Computed values

crystal, case, method, remark, stable net charge throughout the forbidden gap of the 4H polytype of SiC [e]
C on Si's site near the interface of SiO2 on the polar faces of 4H-SiC (model 3), "4.7 Å into the amorphous SiO2 from interface 1, the Si face, (0001), of 4H-SiC against SiO2, at a site bonded to 4 O", HISS, one site in one model; shallow levels aren't counted, 0.00